First-principles data

| crystal | symmetry | system | method | remark | result | lab value |
|---|---|---|---|---|---|---|
| RaSnO3 | R-3m | - | HSE06 | - | computed Eg 3.64 eV | - |
| SrRhBi2 | Immm | - | r²SCAN+rVV10 | - | compression modulus 67 GPa | - |
| In3AlCl6 | Cmc21 | (021) surface plane | r²SCAN+rVV10 | - | E_surf 0.16 J/m^2 | - |
| alpha-strontium metasilicate | C2/c | - | G0W0 with spin-orbit coupling | - | computed Eg 7.83 eV | - |
| CaSn4Te5 | R-3m | - | r²SCAN+rVV10 | - | compression modulus 46 GPa | - |
| ScInS3 | R3c | - | r²SCAN+rVV10 | - | formation energy from the elements -1.45 eV per atom | - |
| HfV2O6 | Pbcn | double counting: following, bands: r2scan, kelvin: 600, wavelength: 633 | r²SCAN+DMFT at 600 K with no U on the anions | as a metal, which may be false | computed paramagnetic bandgap Eg in the dynamical mean-field theory optics calculation 0.0 eV; DMFT reflectance at 633 nm 16 %; DMFT absorption coefficient at 633 nm 3.8 per μm; optical spectral weight ratio SW_DMFT/SW_band (0.5 eV cutoff) 27 %; solar absorptance αs of the smooth metallic surface (DMFT) 81 %; visible light transmittance of a 10 nm metal film (DMFT) 86 % | - |
| AuBe5-type ZrCu5 | - | - | r2SCAN | - | elastic shear modulus 66 GPa; Young's modulus 173 GPa | - |
| TlIn2GaSe4 | I222 | - | HSE06 | - | computed direct gap Eg^dir 0.58 eV | - |
| Mg3SbN | Pm-3m | (100) surface plane | r2SCAN | - | ionization energy 4.82 eV | - |
| SrSnP | P4/nmm | - | r2SCAN | - | formation energy from the elements -0.87 eV per atom | - |
| Hg8Bi | P-1 | (10-1) surface plane | r²SCAN+rVV10 | - | workfunction 4.28 eV | - |
| magnesium chromate (MgCrO4) | Cmcm | - | HSE06+D3 | - | formation energy from the elements -2.00 eV per atom | MgCrO4 (phase not stated): formation enthalpy = -2.321 eV/atom (298 K) |
| TmCu3S3 | R-3 | - | Boltzmann equation in the hybrid HSE06 | - | off-diagonal share of the lattice thermal conductivity at 300 K in an HSE06 BTE calculation 18.00 %; lattice thermal conductivity anisotropy κ_max/κ_min at 300 K (HSE06) 1.04; HSE06 lattice thermal conductivity along the least conductive direction at 300 K 1.31 W/(m·K); average frequency-normalised phonon broadening at 300 K at the HSE06 level 4.6 %; HSE06-BTE ⟨κl⟩ at 300 K 1.35 W/(m·K) | - |
| In4Sb3Se | I-42m | (213) surface plane | r²SCAN+rVV10 | - | E_surf 0.42 J/m^2 | - |
| Zn2TeSe | R3m | - | Boltzmann equation in r²SCAN | - | fractional contribution of intermode tunnelling to κph at T = 300 K from the phonon Boltzmann equation in r2SCAN 0.66 %; lattice thermal conductivity anisotropy ratio κ_max/κ_min at 300 K (BTE, r2SCAN) 1.05; minimum over directions of the lattice thermal conductivity κl at 300 K from r2SCAN Boltzmann transport 10.92 W/(m·K); ⟨Γ/ω⟩ (phonon BTE, r2SCAN, 300 K) 1.05 %; r2SCAN BTE lattice thermal conductivity at 300 K, averaged over x, y and z 11.29 W/(m·K) | - |